Calculated properties

crystal, space group, theory, result
ZnInPTe, R3m, r²SCANh, calculated direct band gap 1.39 eV; density 5.21 g/cc
hexagonal ScB3, P6/mmm, r2SCAN, calculated E_g 0.00 eV